Calculations on the reaction O-H* + AlMe3 → O-AlMe2* + CH4 (first ligand exchange) on α-quartz SiO2(0001) at a geminal silanol density of 9.7 nm⁻² (1.44 nm² slab cell) with transition-state theory on ωB97M-V//r2SCAN+rVV10 (remark: r2SCAN+rVV10 missed its lab check on barriers) yield a log₁₀ of the first-order rate constant for reaction from the adsorbed state, in s⁻¹, at 300 °C of 6.2 and a log₁₀ of the first-order rate constant for reaction from the adsorbed state, in s⁻¹, at 400 °C of 7.1.